Na2BaSiSe4 in I-42m was studied in vdW-DF-C09, where its energy of formation equals -1.3 eV per atom.
Within RPA@r2SCAN, Si2TiS3Se3 in P3m1, trigonal is found to have an energy of formation of -0.8 eV per atom.
MgCdZnO3 in Cm was studied in r²SCAN, where its energy of formation equals -1.9 eV per atom.
Nb3WS8 in C2/m was studied in MACE-MPA-0 (machine-learned potential) (remark: doubtful: it includes the strain energy of another functional's geometry), where its energy of formation equals -0.9 eV per atom.
Within HSE06, lithium copper rhodium sulfide (Li2CuRh3S6) in R-3, rhombohedral is found to have an energy of formation of -0.8 eV per atom.
niobium gallium fluoride (NbGaF6) in P312, trigonal was studied in rMS-RPBEl, where its energy of formation equals -2.6 eV per atom.
Within r²SCAN, SnPb3SSe2Te in Pmm2 is found to have an energy of formation of -0.5 eV per atom.
hafnium indium nitride (Hf3InN4) in Pm-3m, cubic was studied in HSE06, where its energy of formation equals -1.1 eV per atom.